* CoP4 in P21/c: r²SCAN total magnetic moment per atom 0.00 μB per atom
* MoNbKO₆ in No. 8: r²SCAN total magnetic moment per atom 0.00 μB per atom
* SnInAu in No. 216: r²SCAN total magnetic moment per atom 0.00 μB per atom
* MgLi₂F₄ in No. 91: r²SCAN total magnetic moment per atom 0.00 μB per atom
* Tl2HfBr6 in P4/mnc: r2SCAN+rVV10 total magnetic moment per atom 0.00 μB per atom
* Cl₂·H₂O in No. 82: r2SCAN+D4 total magnetic moment per atom 0.00 μB per atom
* Cd₄Na₂S₅ in No. 82: r2SCANh total magnetic moment per atom 0.00 μB per atom
* SnCdAg₂Te₄ in No. 121: r2SCAN+rVV10 total magnetic moment per atom 0.00 μB per atom